DFT results

* La2NbO5 (space group C2/m): r²SCAN V/N 15.6 Å³/atom
* Mg2O3Zr (space group P21/m): r²SCAN V/N 10.7 Å³/atom